At the dielectric-dependent range-separated hybrid r²SCAN level, C substituting for Se beside an empty Se site in the other Se sublayer of an unsupported 2H-WSe₂ monolayer (remark: such values missed their lab check) shows a transition level above valence band (0/-1) of 1.90 eV, a transition level below conduction band (0/-1) of 0.68 eV and a transition level relative to the vacuum level (0/-1) of -3.87 eV.

At the DD-RSH-CAM level, a substitutional Ru impurity at the In site (Ru(In)) in InP (remark: less sure for a partly filled d or f shell; a charge may not be stable) shows a transition level above valence band (0/-1) of 1.43 eV and a transition level below conduction band (0/-1) of 0.02 eV.

According to HSE, the As interstitial (Asᵢ) in polar orthorhombic HfO₂ (Pca2₁) (remark: a lower state may be missing; not converged with the cell's size; the host's gap may be too narrow; this method missed its lab check) has a transition level above valence band (+3/+1) of 3.15 eV and a transition level below conduction band (+3/+1) of 2.92 eV.

According to r²SCAN with HSE06 band edges, a substitutional P impurity at the N site (P(N)) in beta-Si₃N₄ (P6₃/m) (6h Wyckoff site, 3 Si neighbours, mean distance 1.74 Å) (remark: the host's gap may be too narrow) has a transition level above valence band (+1/0) of 0.96 eV, a transition level below conduction band (+1/0) of 4.80 eV, a transition level above valence band (0/-2) of 5.10 eV and a transition level below conduction band (0/-2) of 0.67 eV.

According to r²SCAN with HSE06 band edges, a substitutional Ni impurity at the B site (Ni(B)) in c-BAs (remark: less sure for a partly filled d or f shell; this method missed its lab check) has a transition level above valence band (+1/0) of 0.34 eV, a transition level below conduction band (+1/0) of 1.49 eV, a transition level above valence band (0/-1) of 0.88 eV and a transition level below conduction band (0/-1) of 0.95 eV.

According to r²SCAN, Cu on Mg's site in MgO (Fm-3m) (in its lowest form at each charge) (remark: not checked against measurements) has a transition level above valence band (+1/0) of 1.18 eV, a pressure coefficient of the transition level's height above the valence band (+1/0) of 8 meV/GPa and a pressure coefficient of the transition level's depth below the conduction band (+1/0) of 53 meV/GPa.

According to r²SCAN+rVV10, N on Se's site in free-standing monolayer 1T-SnSe2 (remark: such values missed their lab check) has a transition level above valence band (0/-1) of 0.76 eV, a transition level below conduction band (0/-1) of 0.34 eV and a transition level relative to the vacuum level (0/-1) of -5.57 eV.

At the r²SCAN+rVV10 with spin–orbit coupling level, N on S's site in free-standing monolayer 1T-HfS2 (remark: depends on the cell's size; such values missed their lab check) shows a transition level above valence band (+1/0) of -0.83 eV, a transition level below conduction band (+1/0) of 2.39 eV and a transition level relative to the vacuum level (+1/0) of -7.47 eV.

According to rev-vdW-DF2, vacancy–substitutional complex V_S–Co_Mo in a freestanding 2H-MoS₂ sheet (remark: such values missed their lab check) has a transition level above valence band (-1/-2) of 2.19 eV, a transition level below conduction band (-1/-2) of -0.46 eV and a transition level relative to the vacuum level (-1/-2) of -3.98 eV.

At the G₀W₀@r²SCAN + r²SCAN relaxation energies level, a substitutional Au impurity at the Zn site (Au(Zn)) in ZnO (remark: spin-orbit coupling matters here, and is left out; less sure for a partly filled d or f shell; the host's gap may be too narrow; a doubtful quasiparticle; not converged with the cell's size; not checked against measurements) shows a transition level above valence band (+1/0) of 0.76 eV.

At the HSE level, the H interstitial (Hᵢ) in cuprite (Cu₂O) (lowest-energy configuration for each charge state) (remark: not checked against measurements) shows a transition level above valence band (+1/0) of 0.78 eV, a pressure coefficient of the transition level's height above the valence band (+1/0) of -46 meV/GPa and a pressure coefficient of the transition level's depth below the conduction band (+1/0) of 70 meV/GPa.

According to HSE, a substitutional P impurity at the Zr site (P(Zr)) in HfZrO₄ (Cmmm) (remark: the host's gap may be too narrow; this method missed its lab check) has a transition level above valence band (+1/-1) of 3.59 eV and a transition level below conduction band (+1/-1) of 1.72 eV.

At the r²SCAN level, a vacancy of Ga in wurtzite GaN (P63mc) (net spin 3 μB at charge 0 and 2 μB at charge -1) (remark: the spin is unsure; this method missed its lab check) shows a transition level above valence band (0/-1) of 0.99 eV and a transition level below conduction band (0/-1) of 1.37 eV.

At the r²SCAN+rVV10 level, an adatom of O on free-standing monolayer SnSe (puckered) (remark: the same atoms are lower as another defect; a charge between them is left out, and may be lower; an unsure charge correction; such values missed their lab check) shows a transition level above valence band (+2/0) of -0.24 eV, a transition level below conduction band (+2/0) of 1.63 eV and a transition level relative to the vacuum level (+2/0) of -4.89 eV.

At the DD-r²SCAN level, a substitutional Mn impurity at the Si site (Mn(Si)) in zinc blende SiC (lowest-energy configuration for each charge state) (remark: not checked against measurements) shows a transition level above valence band (+1/0) of 1.33 eV, a pressure coefficient of the transition level's height above the valence band (+1/0) of 12 meV/GPa and a pressure coefficient of the transition level's depth below the conduction band (+1/0) of -13 meV/GPa.

At the DD-RSH-CAM level, a substitutional Mo impurity at the Al site (Mo(Al)) in α-AlF₃ (remark: less sure for a partly filled d or f shell; the host's gap may be too wide) shows a transition level above valence band (+2/+1) of 4.47 eV, a transition level below conduction band (+2/+1) of 11.04 eV, a transition level above valence band (+1/0) of 7.14 eV, a transition level below conduction band (+1/0) of 8.38 eV, a transition level above valence band (0/-1) of 12.90 eV and a transition level below conduction band (0/-1) of 2.62 eV.

At the HSE level, a substitutional Ca impurity at the Si site (Ca(Si)) in sinoite (Si₂ON₂) (remark: a charge may not be stable; the host's gap may be too narrow) shows a transition level above valence band (0/-1) of 1.50 eV and a transition level below conduction band (0/-1) of 5.10 eV.

According to HSE, a substitutional Sb impurity at the Li site (Sb(Li)) in ferroelectric LiTaO₃ (R3c) (remark: the host's gap is unsure) has a transition level above valence band (+4/+2) of 3.27 eV and a transition level below conduction band (+4/+2) of 2.22 eV.

At the DD-RSH-CAM level, the Ti interstitial (Tiᵢ) in orthorhombic Ta₃N₅ (remark: a lower state may be missing; less sure for a partly filled d or f shell; this method missed its lab check) shows a transition level above valence band (+4/+3) of 1.39 eV, a transition level below conduction band (+4/+3) of 0.91 eV, a transition level above valence band (+3/+2) of 1.76 eV and a transition level below conduction band (+3/+2) of 0.54 eV.

According to G₀W₀@r²SCAN + r²SCAN relaxation energies, a substitutional As impurity at the Mg site (As(Mg)) in tetragonal MgF₂ (remark: an unsure finite-size correction; the host's gap may be too narrow; not converged with the cell's size; not checked against measurements) has a transition level above valence band (-2/-3) of 10.74 eV.

According to HSE, the Cr interstitial (Crᵢ) in zinc blende CdS (remark: a lower state may be missing; less sure for a partly filled d or f shell; this method missed its lab check) has a transition level above valence band (+2/+1) of 1.12 eV and a transition level below conduction band (+2/+1) of 0.99 eV.

According to DD-RSH-CAM, the Pd interstitial (Pdᵢ) in ZrO₂ (Pca2₁) (remark: a lower state may be missing; less sure for a partly filled d or f shell; this method missed its lab check) has a transition level above valence band (+2/+1) of 3.07 eV, a transition level below conduction band (+2/+1) of 3.40 eV, a transition level above valence band (+1/0) of 3.77 eV and a transition level below conduction band (+1/0) of 2.69 eV.

At the dielectric-dependent range-separated hybrid r²SCAN level, Mo_Te–V_Te complex with both defects in the same Te plane of free-standing monolayer 2H-MoTe₂ (remark: the defect holds the carrier little better than the perfect sheet does; such values missed their lab check) shows a transition level above valence band (-1/-2) of 1.90 eV, a transition level below conduction band (-1/-2) of 0.00 eV and a transition level relative to the vacuum level (-1/-2) of -3.50 eV.

According to DD-r²SCAN, substitutional Se (Se(Si)) in Si (spin magnetic moments of 0 and 1 μB in charge states +2 and +1, respectively) has a transition level above valence band (+2/+1) of 0.46 eV and a transition level below conduction band (+2/+1) of 0.69 eV. Experimentally, Si (Fd-3m) has a defect level below the conduction band of 0.59 eV (for Se, substitutional double donor, second ionization (+/2+)) and a defect level below the conduction band of 306.7 meV (for Se, double donor, neutral centre (0/+), isolated, ground state 1s(A1)).